First-principles data

Compound  Case  Theory  Remark  Result
gas-phase abstraction pathway from WF6 + SiH3 to WF5 + SiH3F  -  transition-state theory with Eckart tunneling on r2SCAN-D4//ωB97X-D3(BJ)  not checked against measurements; strong spin-orbit coupling is left out  base-10 logarithm of the limiting high-pressure rate constant k_∞ in cm³ molecule⁻¹ s⁻¹ at 100 °C -15.7; base-10 logarithm of the limiting high-pressure rate constant k_∞ in cm³ molecule⁻¹ s⁻¹ at 200 °C -15.1; base-10 logarithm of the limiting high-pressure rate constant k_∞ in cm³ molecule⁻¹ s⁻¹ at 300 °C -14.6; base-10 logarithm of the limiting high-pressure rate constant k_∞ in cm³ molecule⁻¹ s⁻¹ at 400 °C -14.2
exchange reaction IrF6(g) + BCl3(g) → IrClF5(g) + BCl2F(g)  -  transition-state theory with Eckart tunneling on r2SCAN-D4//ωB97X-D3(BJ)  not checked against measurements; strong spin-orbit coupling is left out  base-10 logarithm of the limiting high-pressure rate constant k_∞ in cm³ molecule⁻¹ s⁻¹ at 100 °C -29.1; base-10 logarithm of the limiting high-pressure rate constant k_∞ in cm³ molecule⁻¹ s⁻¹ at 200 °C -25.9; base-10 logarithm of the limiting high-pressure rate constant k_∞ in cm³ molecule⁻¹ s⁻¹ at 300 °C -23.7; base-10 logarithm of the limiting high-pressure rate constant k_∞ in cm³ molecule⁻¹ s⁻¹ at 400 °C -22.2
gas-phase protolysis Mo(CH2CHCH2)Cp(CO)2 + N2H4 → Mo(NH2NH)Cp(CO)2 + CH3CHCH2  -  transition-state theory with Eckart tunneling on PW6B95-D3(BJ)//ωB97X-D3(BJ)  the same calculation in ωB97M-V missed its lab check on rates  base-10 logarithm of the limiting high-pressure rate constant k_∞ in cm³ molecule⁻¹ s⁻¹ at 100 °C -30.1; base-10 logarithm of the limiting high-pressure rate constant k_∞ in cm³ molecule⁻¹ s⁻¹ at 200 °C -26.8; base-10 logarithm of the limiting high-pressure rate constant k_∞ in cm³ molecule⁻¹ s⁻¹ at 300 °C -24.6; base-10 logarithm of the limiting high-pressure rate constant k_∞ in cm³ molecule⁻¹ s⁻¹ at 400 °C -23.0
the gas-phase reaction HfCpCl3 + Si(NH2)4 → Hf(NHSi(NH2)3)Cl3 + CpH  second reactant: a molecular model of an amino group; surface modeled: silicon nitride  transition-state theory with Eckart tunneling on ωB97M-V//ωB97X-D3(BJ)  not checked against measurements; the pair has a much lower bound form, so the molecule may stay on the site instead; another of the model's groups binds in the highest saddle, which may lie too low  base-10 logarithm of the limiting high-pressure rate constant k_∞ in cm³ molecule⁻¹ s⁻¹ at 100 °C -23.7; base-10 logarithm of the limiting high-pressure rate constant k_∞ in cm³ molecule⁻¹ s⁻¹ at 200 °C -22.2; base-10 logarithm of the limiting high-pressure rate constant k_∞ in cm³ molecule⁻¹ s⁻¹ at 300 °C -21.2; base-10 logarithm of the limiting high-pressure rate constant k_∞ in cm³ molecule⁻¹ s⁻¹ at 400 °C -20.4
reaction Zn(C2H5)2(g) + Si2H6(g) → Zn(C2H5)(SiH3)(g) + SiH3CH2CH3(g)  -  transition-state theory with Eckart tunneling on ωB97M-V//ωB97X-D3(BJ)  not checked against measurements  base-10 logarithm of the limiting high-pressure rate constant k_∞ in cm³ molecule⁻¹ s⁻¹ at 100 °C -34.4; base-10 logarithm of the limiting high-pressure rate constant k_∞ in cm³ molecule⁻¹ s⁻¹ at 200 °C -30.3; base-10 logarithm of the limiting high-pressure rate constant k_∞ in cm³ molecule⁻¹ s⁻¹ at 300 °C -27.6; base-10 logarithm of the limiting high-pressure rate constant k_∞ in cm³ molecule⁻¹ s⁻¹ at 400 °C -25.7
gas-phase protolysis MoH2Cp2 + HCOOH → MoH2(HCOO)Cp + CpH  -  transition-state theory with Eckart tunneling on ωB97M-V//ωB97X-D3(BJ)  this method missed its lab check on rates; needs a change of spin, so may be far slower  log10 of the high-pressure-limit rate constant (cm³ molecule⁻¹ s⁻¹) for the singlet pathway at 100 °C -35.3; log10 of the high-pressure-limit rate constant (cm³ molecule⁻¹ s⁻¹) for the singlet pathway at 200 °C -30.9; log10 of the high-pressure-limit rate constant (cm³ molecule⁻¹ s⁻¹) for the singlet pathway at 300 °C -28.0; log10 of the high-pressure-limit rate constant (cm³ molecule⁻¹ s⁻¹) for the singlet pathway at 400 °C -25.9
gas-phase reaction HfI4 + cyclo[OSiH2OSiH2OSiH2OSiH2] → Hf(OSiH2OSiH2OSiH2OSiH2I)I3  second reactant: a molecular model of a siloxane ring of four Si; surface modeled: silica  transition-state theory with Eckart tunneling on ωB97M-V//ωB97X-D3(BJ)  not checked against measurements; another of the model's groups binds in the highest saddle, which may lie too low  base-10 logarithm of the limiting high-pressure rate constant k_∞ in cm³ molecule⁻¹ s⁻¹ at 100 °C -21.5; base-10 logarithm of the limiting high-pressure rate constant k_∞ in cm³ molecule⁻¹ s⁻¹ at 200 °C -20.3; base-10 logarithm of the limiting high-pressure rate constant k_∞ in cm³ molecule⁻¹ s⁻¹ at 300 °C -19.5; base-10 logarithm of the limiting high-pressure rate constant k_∞ in cm³ molecule⁻¹ s⁻¹ at 400 °C -18.9
the gas-phase abstraction NiCl2 + H → NiCl + HCl  -  transition-state theory with Eckart tunneling on CCSD(T)//ωB97X-D3(BJ)  not checked against measurements; in ωB97M-V at 300 °C it's limited by collisions, so only an upper bound; overstated, as the saddle lies below the reactants; its basis overbinds saddles with such heavy atoms, so the barrier is probably too low  base-10 logarithm of the limiting high-pressure rate constant k_∞ in cm³ molecule⁻¹ s⁻¹ at 100 °C -8.7; base-10 logarithm of the limiting high-pressure rate constant k_∞ in cm³ molecule⁻¹ s⁻¹ at 200 °C -8.6; base-10 logarithm of the limiting high-pressure rate constant k_∞ in cm³ molecule⁻¹ s⁻¹ at 300 °C -8.6; base-10 logarithm of the limiting high-pressure rate constant k_∞ in cm³ molecule⁻¹ s⁻¹ at 400 °C -8.5
the gas-phase reaction Hf(CH3)2Cp2 + SiH(OSiH3)3 → Hf(Si(OSiH3)3)(CH3)Cp2 + CH4  second reactant: a molecular model of a hydride; surface modeled: silica  transition-state theory with Eckart tunneling on PBE0-D3(BJ)//ωB97X-D3(BJ)  not checked against measurements  base-10 logarithm of the limiting high-pressure rate constant k_∞ in cm³ molecule⁻¹ s⁻¹ at 100 °C -30.3; base-10 logarithm of the limiting high-pressure rate constant k_∞ in cm³ molecule⁻¹ s⁻¹ at 200 °C -27.6; base-10 logarithm of the limiting high-pressure rate constant k_∞ in cm³ molecule⁻¹ s⁻¹ at 300 °C -25.8; base-10 logarithm of the limiting high-pressure rate constant k_∞ in cm³ molecule⁻¹ s⁻¹ at 400 °C -24.5
exchange reaction Rh(CH2CHCH2)(CO)2(g) + AlH3(g) → RhH(CO)2(g) + AlH2(CH2CHCH2)(g)  -  transition-state theory with Eckart tunneling on ωB97M-V//ωB97X-D3(BJ)  not checked against measurements; in ωB97M-V at 300 °C it's limited by the products' separation, so only an upper bound; overstated, as the saddle lies below the reactants  base-10 logarithm of the limiting high-pressure rate constant k_∞ in cm³ molecule⁻¹ s⁻¹ at 100 °C -19.2; base-10 logarithm of the limiting high-pressure rate constant k_∞ in cm³ molecule⁻¹ s⁻¹ at 200 °C -16.5; base-10 logarithm of the limiting high-pressure rate constant k_∞ in cm³ molecule⁻¹ s⁻¹ at 300 °C -14.8; base-10 logarithm of the limiting high-pressure rate constant k_∞ in cm³ molecule⁻¹ s⁻¹ at 400 °C -13.5
the gas-phase oxidative addition Ru(dmbd)(CO)2 + NH3 → RuH(dmbd)(NH2)(CO)2  dmbd: 2,3-dimethylbutadiene  transition-state theory with Eckart tunneling on PW6B95-D3(BJ)//ωB97X-D3(BJ)  the same calculation in ωB97M-V missed its lab check on rates; may be far slower at low pressure  base-10 logarithm of the limiting high-pressure rate constant k_∞ in cm³ molecule⁻¹ s⁻¹ at 100 °C -26.7; base-10 logarithm of the limiting high-pressure rate constant k_∞ in cm³ molecule⁻¹ s⁻¹ at 200 °C -24.0; base-10 logarithm of the limiting high-pressure rate constant k_∞ in cm³ molecule⁻¹ s⁻¹ at 300 °C -22.2; base-10 logarithm of the limiting high-pressure rate constant k_∞ in cm³ molecule⁻¹ s⁻¹ at 400 °C -20.9
reaction BCl3(g) + Si2H6(g) → BCl2SiH3(g) + SiH3Cl(g)  -  transition-state theory with Eckart tunneling on ωB97M-V//ωB97X-D3(BJ)  not checked against measurements  base-10 logarithm of the limiting high-pressure rate constant k_∞ in cm³ molecule⁻¹ s⁻¹ at 100 °C -36.1; base-10 logarithm of the limiting high-pressure rate constant k_∞ in cm³ molecule⁻¹ s⁻¹ at 200 °C -31.5; base-10 logarithm of the limiting high-pressure rate constant k_∞ in cm³ molecule⁻¹ s⁻¹ at 300 °C -28.5; base-10 logarithm of the limiting high-pressure rate constant k_∞ in cm³ molecule⁻¹ s⁻¹ at 400 °C -26.4
vapor-phase oxidative addition (OA) step NiCl2 + H2O → NiH(OH)Cl2  -  transition-state theory with Eckart tunneling on ωB97M-V//ωB97X-D3(BJ)  this method missed its lab check on rates; needs a change of spin, so may be far slower; may be far slower at low pressure; a path in another spin may be far faster  triplet-channel log₁₀[k_∞(100 °C)/(cm³ molecule⁻¹ s⁻¹)] -55.4; triplet-channel log₁₀[k_∞(200 °C)/(cm³ molecule⁻¹ s⁻¹)] -46.0; triplet-channel log₁₀[k_∞(300 °C)/(cm³ molecule⁻¹ s⁻¹)] -39.9; triplet-channel log₁₀[k_∞(400 °C)/(cm³ molecule⁻¹ s⁻¹)] -35.5
gas-phase ligand exchange Pt(CH3)2(cod) + AlCl3 → Pt(CH3)(cod)Cl + Al(CH3)Cl2  cod: 1,5-cyclooctadiene  transition-state theory with Eckart tunneling on PBE0-D3(BJ)//ωB97X-D3(BJ)  not checked against measurements; part of the path wasn't followed, so the barrier may be higher; overstated, as the saddle lies below the reactants  base-10 logarithm of the limiting high-pressure rate constant k_∞ in cm³ molecule⁻¹ s⁻¹ at 100 °C -10.4; base-10 logarithm of the limiting high-pressure rate constant k_∞ in cm³ molecule⁻¹ s⁻¹ at 200 °C -10.1; base-10 logarithm of the limiting high-pressure rate constant k_∞ in cm³ molecule⁻¹ s⁻¹ at 300 °C -10.3; base-10 logarithm of the limiting high-pressure rate constant k_∞ in cm³ molecule⁻¹ s⁻¹ at 400 °C -11.0
the gas-phase oxidative addition RhCl(CO)2 + CH3CH2I → Rh(C2H5)ClI(CO)2  -  transition-state theory with Eckart tunneling on PBE0-D3(BJ)//ωB97X-D3(BJ)  the same calculation in ωB97M-V missed its lab check on rates; may be far slower at low pressure; backside and radical paths weren't searched  base-10 logarithm of the limiting high-pressure rate constant k_∞ in cm³ molecule⁻¹ s⁻¹ at 100 °C -16.4; base-10 logarithm of the limiting high-pressure rate constant k_∞ in cm³ molecule⁻¹ s⁻¹ at 200 °C -16.2; base-10 logarithm of the limiting high-pressure rate constant k_∞ in cm³ molecule⁻¹ s⁻¹ at 300 °C -16.0; base-10 logarithm of the limiting high-pressure rate constant k_∞ in cm³ molecule⁻¹ s⁻¹ at 400 °C -15.8
gas-phase reaction of TiI4 with HN(CH3)2 to form Ti(N(CH3)2)I3 by proton transfer and HI elimination  -  transition-state theory with Eckart tunneling on r2SCAN-D4//ωB97X-D3(BJ)  the same calculation in ωB97M-V missed its lab check on rates  base-10 logarithm of the limiting high-pressure rate constant k_∞ in cm³ molecule⁻¹ s⁻¹ at 100 °C -15.7; base-10 logarithm of the limiting high-pressure rate constant k_∞ in cm³ molecule⁻¹ s⁻¹ at 200 °C -15.2; base-10 logarithm of the limiting high-pressure rate constant k_∞ in cm³ molecule⁻¹ s⁻¹ at 300 °C -14.9; base-10 logarithm of the limiting high-pressure rate constant k_∞ in cm³ molecule⁻¹ s⁻¹ at 400 °C -14.6
vapor-phase oxidative addition (OA) step Pt(CH3)2(CO)2 + HCl → PtH(CH3)2Cl(CO)2  -  transition-state theory with Eckart tunneling on ωB97M-V//ωB97X-D3(BJ)  this method missed its lab check on rates; may be far slower at low pressure  base-10 logarithm of the limiting high-pressure rate constant k_∞ in cm³ molecule⁻¹ s⁻¹ at 100 °C -37.3; base-10 logarithm of the limiting high-pressure rate constant k_∞ in cm³ molecule⁻¹ s⁻¹ at 200 °C -32.3; base-10 logarithm of the limiting high-pressure rate constant k_∞ in cm³ molecule⁻¹ s⁻¹ at 300 °C -28.9; base-10 logarithm of the limiting high-pressure rate constant k_∞ in cm³ molecule⁻¹ s⁻¹ at 400 °C -26.5
the gas-phase protolysis Zn(CH3)2 + N2H4 → Zn(NH2NH)(CH3) + CH4  -  transition-state theory with Eckart tunneling on PW6B95-D3(BJ)//ωB97X-D3(BJ)  the same calculation in ωB97M-V missed its lab check on rates  base-10 logarithm of the limiting high-pressure rate constant k_∞ in cm³ molecule⁻¹ s⁻¹ at 100 °C -27.4; base-10 logarithm of the limiting high-pressure rate constant k_∞ in cm³ molecule⁻¹ s⁻¹ at 200 °C -24.6; base-10 logarithm of the limiting high-pressure rate constant k_∞ in cm³ molecule⁻¹ s⁻¹ at 300 °C -22.6; base-10 logarithm of the limiting high-pressure rate constant k_∞ in cm³ molecule⁻¹ s⁻¹ at 400 °C -21.2
gas-phase ligand substitution of TaCl5 with SiH3N(CH3)2, giving Ta(N(CH3)2)Cl4 and releasing SiH3Cl  -  transition-state theory with Eckart tunneling on r2SCAN-D4//ωB97X-D3(BJ)  not checked against measurements  base-10 logarithm of the limiting high-pressure rate constant k_∞ in cm³ molecule⁻¹ s⁻¹ at 100 °C -19.4; base-10 logarithm of the limiting high-pressure rate constant k_∞ in cm³ molecule⁻¹ s⁻¹ at 200 °C -18.7; base-10 logarithm of the limiting high-pressure rate constant k_∞ in cm³ molecule⁻¹ s⁻¹ at 300 °C -18.2; base-10 logarithm of the limiting high-pressure rate constant k_∞ in cm³ molecule⁻¹ s⁻¹ at 400 °C -17.8
reaction Ga(CH3)3(g) + SiH2Cl2(g) → Ga(SiHCl2)(CH3)2(g) + CH4(g)  -  transition-state theory with Eckart tunneling on r2SCAN-D4//ωB97X-D3(BJ)  not checked against measurements  base-10 logarithm of the limiting high-pressure rate constant k_∞ in cm³ molecule⁻¹ s⁻¹ at 100 °C -29.6; base-10 logarithm of the limiting high-pressure rate constant k_∞ in cm³ molecule⁻¹ s⁻¹ at 200 °C -26.5; base-10 logarithm of the limiting high-pressure rate constant k_∞ in cm³ molecule⁻¹ s⁻¹ at 300 °C -24.4; base-10 logarithm of the limiting high-pressure rate constant k_∞ in cm³ molecule⁻¹ s⁻¹ at 400 °C -22.9
gas-phase reaction HfCpCl3 + Si(OH)(OSiH3)3 → Hf(OSi(OSiH3)3)Cl3 + CpH  second reactant: a molecular model of a lone silanol; surface modeled: silica  transition-state theory with Eckart tunneling on ωB97M-V//ωB97X-D3(BJ)  not checked against measurements; another of the model's groups binds in the highest saddle, which may lie too low  base-10 logarithm of the limiting high-pressure rate constant k_∞ in cm³ molecule⁻¹ s⁻¹ at 100 °C -25.5; base-10 logarithm of the limiting high-pressure rate constant k_∞ in cm³ molecule⁻¹ s⁻¹ at 200 °C -24.1; base-10 logarithm of the limiting high-pressure rate constant k_∞ in cm³ molecule⁻¹ s⁻¹ at 300 °C -23.1; base-10 logarithm of the limiting high-pressure rate constant k_∞ in cm³ molecule⁻¹ s⁻¹ at 400 °C -22.4
gas-phase reaction Zr(N(CH3)2)4 + cyclo[CH2SiH2CH2SiH2] → Zr(CH2SiH2CH2SiH2N(CH3)2)(N(CH3)2)3  second reactant: a molecular model of a carbosilane ring of two Si; surface modeled: a low-k organosilicate  transition-state theory with Eckart tunneling on PW6B95-D3(BJ)//ωB97X-D3(BJ)  not checked against measurements; another of the model's groups binds in the highest saddle, which may lie too low  base-10 logarithm of the limiting high-pressure rate constant k_∞ in cm³ molecule⁻¹ s⁻¹ at 100 °C -20.0; base-10 logarithm of the limiting high-pressure rate constant k_∞ in cm³ molecule⁻¹ s⁻¹ at 200 °C -19.3; base-10 logarithm of the limiting high-pressure rate constant k_∞ in cm³ molecule⁻¹ s⁻¹ at 300 °C -18.8; base-10 logarithm of the limiting high-pressure rate constant k_∞ in cm³ molecule⁻¹ s⁻¹ at 400 °C -18.4
formation of Mo(SiH3O)(OH)F2 from MoO2F2 and SiH4 via gas-phase addition  -  transition-state theory with Eckart tunneling on r2SCAN-D4//ωB97X-D3(BJ)  not checked against measurements; needs a change of spin, so may be far slower; may be far slower at low pressure; a path in another spin may be far faster  log10 of the high-pressure-limit rate constant (cm³ molecule⁻¹ s⁻¹) for the singlet pathway at 100 °C -33.9; log10 of the high-pressure-limit rate constant (cm³ molecule⁻¹ s⁻¹) for the singlet pathway at 200 °C -29.7; log10 of the high-pressure-limit rate constant (cm³ molecule⁻¹ s⁻¹) for the singlet pathway at 300 °C -26.8; log10 of the high-pressure-limit rate constant (cm³ molecule⁻¹ s⁻¹) for the singlet pathway at 400 °C -24.8
the gas-phase reaction Ru(chd)(CO)2 + SiH3OH → RuH(OSiH3)(chd)(CO)2  second reactant: a molecular model of a lone silanol, in its smallest model; surface modeled: silica; chd: 1,3-cyclohexadiene  transition-state theory with Eckart tunneling on PW6B95-D3(BJ)//ωB97X-D3(BJ)  not checked against measurements  base-10 logarithm of the limiting high-pressure rate constant k_∞ in cm³ molecule⁻¹ s⁻¹ at 100 °C -27.2; base-10 logarithm of the limiting high-pressure rate constant k_∞ in cm³ molecule⁻¹ s⁻¹ at 200 °C -24.8; base-10 logarithm of the limiting high-pressure rate constant k_∞ in cm³ molecule⁻¹ s⁻¹ at 300 °C -23.1; base-10 logarithm of the limiting high-pressure rate constant k_∞ in cm³ molecule⁻¹ s⁻¹ at 400 °C -21.9